Crystal; Symmetry; Case; Functional; Result
ZnSnPSb; Pmm2; -; r2SCAN+D3(BJ); density of electronic states g(E) within roughly 0.2 eV on either side of the Fermi level 0.054 states/eV per atom
GeSi₂; Cm; uniaxial strain ε = -1% along [010]; Tersoff (force field); "energy difference ΔE with respect to the unstrained lattice 0.941 meV atom⁻¹; stress along the uniaxial loading direction (positive for tension) -1.429 GPa"
AuVCGe; R3m; -; DFT-PBEsol; formation enthalpy 0.89 eV atom⁻¹
Ga2B3N3Sb2; Cm; -; DFT-PBE; formation enthalpy 0.06 eV atom⁻¹